First-principles data

Compound; Symmetry; Case; Method; Remark; Result
Au adatom on a freestanding BiOCl monolayer; -; -; hybrid DFT (HSE06); "a shallow level, mostly set by the cell's size; depends on the cell's size; the same atoms are lower as another defect; one charge is never the lowest in HSE06 (negative U); such values missed their lab check"; "transition level above valence band (+1/0) 3.61 eV; transition level below conduction band (+1/0) 0.16 eV; transition level relative to the vacuum level (+1/0) -4.57 eV"
α-TeO2; P41212; P on O's site; DD-RSH-CAM; "the host's gap may be too wide; this method missed its lab check"; "transition level above valence band (+3/+1) 2.33 eV; transition level below conduction band (+3/+1) 2.64 eV; transition level above valence band (+1/0) 3.93 eV; transition level below conduction band (+1/0) 1.04 eV"